DFT results

Compound & Case & Functional & Mean bond length from Zr to the ligand's alcohol O [Å] & Mean bond length from Zr to the ligand's carboxyl O [Å] & Mean bond length from Zr to the ligand's amine N [Å] & Mean bond length from Zr to hydroxide [Å] & Mean bond length from Zr to water [Å] & Number of hydrogen bonds donated to the outer waters \\
\hline
[Zr(C$_6$H$_{10}$NO$_4$)(OH)(H$_2$O)$_2$] dissolved in water & capped octahedral, singlet, ligand bound by 2 alcohol O, 1 amine N and 1 carboxyl O; ligand, in any protonation state: bicinate & B3LYP-D4/C-PCM with 12 explicit outer waters & 2.107 & 2.189 & 2.464 & 2.038 & 2.282 & 5 \\